DFT results

[r²SCAN+rVV10] C5 Ge1 Pb4 [R3m, #160] (remark: doubtful: it includes the strain energy of another functional's geometry): formation enthalpy = 1.3 eV per atom
[PBE+D3(BJ)] Pt1 S1 Se3 V1 [P3m1, #156]: formation enthalpy = -0.5 eV per atom
[DFT-PBEsol] Hf3 Mo1 N2 [Amm2, #38] (remark: doubtful: it includes the strain energy of another functional's geometry): formation enthalpy = -1.1 eV per atom
[DFT (LDA)] Ba1 Hf1 Sb2 [I4/mmm, #139] (remark: doubtful: it includes the strain energy of another functional's geometry): formation enthalpy = -0.6 eV per atom
[MACE-MPA-0 (machine-learned potential)] NiSn4 [Ccce]: formation enthalpy = -0.1 eV per atom
[rSCAN] Cu1 Ru1 [P-6m2, #187]: formation enthalpy = 0.3 eV per atom
[DFT-r2SCAN] Hf2ZrMoN4 [P4mm] (remark: doubtful: it includes the strain energy of another functional's geometry): formation enthalpy = -1.5 eV per atom
[r²SCAN+rVV10+SOC] Al1 B1 Ga1 N3 [Amm2, #38] (remark: doubtful: it includes the strain energy of another functional's geometry): formation enthalpy = -0.7 eV per atom
[PET-OMat-S (machine-learned potential)] Ga1 Li1 S1 Te1 [Aem2, #39]: formation enthalpy = -0.8 eV per atom
[SevenNet-l3i5 (machine-learned potential)] Pb7 S6 Se1 [R3m, #160]: formation enthalpy = -0.4 eV per atom
[DFT (LDA)] Fe1 Mo2 [P-3m1, #164], P-3m1 atomic arrangement with 42% mixed pairs (remark: doubtful: it includes the strain energy of another functional's geometry): formation enthalpy = 0.1 eV per atom
[DFT-PBEsol] yttrium orthoaluminate (YAlO3) [R-3c, #167]: formation enthalpy = -3.4 eV per atom; vs measured: YAlO3 (perovskite, Pnma): formation enthalpy = -1813.4 kJ/mol (298 K)
[rVV10] C3 Ge4 Si4 Zr3 [R3m, #160]: formation enthalpy = 0.2 eV per atom
[r²SCAN+rVV10] Mo1 Re3 S4 Se4 [Pm, #6] (remark: doubtful: it includes the strain energy of another functional's geometry): formation enthalpy = -0.5 eV per atom
[MACE-MPA-0 (machine-learned potential)] Nb1 O6 Ru1 Sr2 [I4/m, #87]: formation enthalpy = -2.5 eV per atom
[MACE-MPA-0+D3(BJ) (machine-learned potential)] Sb2O3, sheet: formation enthalpy = -1.4 eV per atom
[SevenNet-0 (machine-learned potential)] B2 In1 Sb3 [Fmm2, #42] (remark: doubtful: it includes the strain energy of another functional's geometry): formation enthalpy = 0.7 eV per atom
[MACE-MPA-0 (machine-learned potential)] TlSe-type KInS2 [I4/mcm]: formation enthalpy = -0.9 eV per atom
[rev-vdW-DF2] Al1 La1 Pb1 [I41md, #109]: formation enthalpy = -0.4 eV per atom
[DFT-PBEsol] Ni3Sn2Bi2 [C2/m]: formation enthalpy = -0.1 eV per atom
[PET-OMat-S+D3(BJ) (machine-learned potential)] HfSSe [P3m1]: formation enthalpy = -1.5 eV per atom
[DFT-r2SCAN] Ge2 Si3 Sn1 [Imm2, #44]: formation enthalpy = 0.1 eV per atom
[DFT (LDA)] Ga4TeSeS2 [P3m1]: formation enthalpy = -0.5 eV per atom
[PET-OMat-S (machine-learned potential)] ordered InAs0.75Sb0.25 [P3m1, #156]: formation enthalpy = -0.2 eV per atom
[DFT-r2SCAN] Ba1 O6 Pb1 Zr2 [Pmm2, #25] (remark: doubtful: it includes the strain energy of another functional's geometry): formation enthalpy = -3.2 eV per atom
[DFT-PBE] Al1 As3 Ga2 [Cm, #8]: formation enthalpy = -0.4 eV per atom
[rev-vdW-DF2] Mo1 S2 Se4 Ti2 [P3m1, #156]: formation enthalpy = -1.0 eV per atom
[MACE-MPA-0 (machine-learned potential)] Al4SeS3 [P-6m2] (remark: doubtful: it includes the strain energy of another functional's geometry): formation enthalpy = -0.8 eV per atom
[PET-OMat-S (machine-learned potential)] ordered PdNiGe0.5Si0.5 [P-6m2, #187]: formation enthalpy = -0.3 eV per atom
[MS2] C4 Hf1 Ta3 [C2/m, #12] (remark: doubtful: it includes the strain energy of another functional's geometry): formation enthalpy = -0.7 eV per atom
[DFT-PBEsol] C6 Nb2 Si3 Ta1 [P3m1, #156]: formation enthalpy = 0.0 eV per atom
[DFT-PBE] HfTi3O8 [Cm] (remark: doubtful: it includes the strain energy of another functional's geometry): formation enthalpy = -3.1 eV per atom